With r2SCAN+rVV10 shifted to the HSE06 gap, we obtain for Tl4Nd3BiS8 (R-3m, No. 166) (remark: 4f levels left out) a theoretical absorption edge offset above E_g of 0.88 eV, a direct optical absorption onset E_onset at 10 μm⁻¹ of 2.99 eV, a direct optical absorption coefficient α at λ = 589 nm of 0.00 per μm and an ideal solar cell efficiency for a 0.5 μm thick absorber with direct absorption only of 7.0 %.